Computed values

| Compound | Space group | Theory | Remark | Energy of mixing from HfZrO4 and HfTiO4 in the Pban structure [meV/atom] |
|---|---|---|---|---|
| Hf2ZrTiO8 | P-42m | WC | doubtful: it includes the strain energy of another functional's geometry | -8.940 |